r²SCAN+rVV10 predicts that a freestanding (001)-oriented antipolar Pbca Hf₀.₅Zr₀.₅O₂ thin film with a thickness of 6 cation layers (indexed on a 10.0 × 5.2 × 5.1 Å cell, Hf and Zr in alternate planes, bare, doped with 1 La for Hf and 1 interstitial H per 53 Å² cell, dopants in the middle layers) (remark: not checked against measurements; the k-mesh can miss a band edge) has an ionisation energy (face with the higher vacuum level) of 7.09 eV, an ionisation energy (face with the lower vacuum level) of 6.92 eV, an electron affinity (face with the higher vacuum level) of 3.10 eV, an electron affinity (face with the lower vacuum level) of 2.93 eV and a computed band gap (counting any surface states) of 3.99 eV. r²SCAN+rVV10 predicts that an isolated slab with 8 metal-atom layers built from bulk ferroelectric Pca21 Hf₀.₅Zr₀.₅O₂ in the (011) orientation (polar axis c, Hf and Zr in alternate planes, with 3 × (O added as a peroxide) on each face per 37 Å² cell) (remark: not checked against measurements; the k-mesh can miss a band edge) has an ionisation energy (polarization's positive face) of 6.64 eV, an ionisation energy (polarization's negative face) of 7.81 eV, an electron affinity (polarization's positive face) of 3.75 eV, an electron affinity (polarization's negative face) of 4.91 eV and a computed band gap (counting any surface states) of 2.90 eV. one-shot HSE06 on r²SCAN+rVV10 orbitals and geometries predicts that a free-standing (110) film of 6 cation layers cut from rutile (P42/mnm) TiO2 (2×1 cell, bare, doped with 2 Y for Ti and 1 O vacancy per 38 Å² cell, dopants in the middle layers) (remark: not checked against measurements; the k-mesh can miss a band edge) has an ionisation energy (face with the higher vacuum level) of 8.50 eV and an ionisation energy (face with the lower vacuum level) of 7.85 eV. one-shot HSE06 on r²SCAN+rVV10 orbitals and geometries gives an isolated slab with 8 metal-atom layers built from bulk ferroelectric Pca21 HfO₂ in the (011) orientation (polar axis c, bare) (remark: this method missed its lab check; it may have no barrier to the lower form; only metastable; the k-mesh can miss a band edge) an ionisation energy (from the bulk band edge, polarization's positive face) of 6.08 eV and an ionisation energy (from the bulk band edge, polarization's negative face) of 8.13 eV.